DFT results

1. interstitial N at the coincidence interface of C54 TiSi2(001) with bcc Ta(110), most stable site, one solute atom per 1.18 nm², matched at 6:15 surface cells, rotated by 10.7°, Ta strained by 1.6% and 0.2%, with a the shortest axis and c the longest: r²SCAN (remark: an idealized interface, with no sites tried inside the Ta) distance from the N solute to the nearest Ta atom 2.03 angstrom, distance from the N solute to the nearest Ti atom 2.27 angstrom, Bader charge of the N solute -1.82 e, Voronoi atomic volume of segregated N 10.0 Å3